Computed values

## Ge2SnSiO8 (P-1)
r2SCAN+D3(BJ) results
remark: doubtful: it includes the strain energy of another functional's geometry
mixing enthalpy with respect to P21/c GeSiO4 and P21/c GeSnO4: 36.82 meV/atom